Calculated properties

compound, space group, theory, result
KAcZr2O6, No. 8, r2SCAN, energy relative to the most stable decomposition products -22 meV atom⁻¹
Au2HgTl2Bi, No. 160, r2SCAN, energy relative to the most stable decomposition products 38 meV atom⁻¹; DOS at the Fermi level 0.33 per eV per atom
HgCdSiTe4, Pc, r2SCAN+rVV10, energy relative to the most stable decomposition products 2 meV atom⁻¹
Li2Si6O13, No. 9, r2SCAN+rVV10, energy relative to the most stable decomposition products 31 meV atom⁻¹
HfZrCu, No. 107, r2SCAN, energy relative to the most stable decomposition products -2 meV atom⁻¹; DOS at the Fermi level 0.48 per eV per atom
CdGeP2S6, No. 146, r2SCAN+D4, energy relative to the most stable decomposition products 88 meV atom⁻¹
Hg3SbS4Cl, No. 186, r2SCAN+rVV10, energy relative to the most stable decomposition products 23 meV atom⁻¹
CaRhCuZn3, No. 187, r2SCAN, energy relative to the most stable decomposition products 5 meV atom⁻¹; DOS at the Fermi level 0.37 per eV per atom
TiTaRu2, Fm-3m, r2SCAN, energy relative to the most stable decomposition products 29 meV atom⁻¹; DOS at the Fermi level 0.78 per eV per atom
Li2BaSn, No. 59, r2SCAN+rVV10, energy relative to the most stable decomposition products -36 meV atom⁻¹; DOS at the Fermi level 0.07 per eV per atom
WTcIr2, Pmm2, r2SCAN, energy relative to the most stable decomposition products 26 meV atom⁻¹; DOS at the Fermi level 0.46 per eV per atom
TiCu4Au, No. 216, r2SCAN, energy relative to the most stable decomposition products 4 meV atom⁻¹; DOS at the Fermi level 0.78 per eV per atom
Cd3Se2Br2, No. 26, r2SCAN+D4, energy relative to the most stable decomposition products 36 meV atom⁻¹
BaIr2BP, I4mm, r2SCAN, energy relative to the most stable decomposition products -6 meV atom⁻¹; DOS at the Fermi level 0.23 per eV per atom
SbOBr, No. 12, r2SCAN+D4, energy relative to the most stable decomposition products 8 meV atom⁻¹
Sr3Ru(CN)4, P1, r2SCAN+rVV10, energy relative to the most stable decomposition products 135 meV atom⁻¹